Formula, Symmetry, Theory, Remark, Pugh's ratio B/G, Longitudinal sound velocity [km/s], Shear-wave speed cs [km/s], Mean sound velocity vm [km/s], TD [K], Lower limit of lattice thermal conductivity [W m⁻¹ K⁻¹]
AgAu4Zn2Si, R-3m, r²SCAN, "metallic, and in good metals electrons carry most of the heat", 8.44, 3.09, 0.99, 1.12, 131, 0.43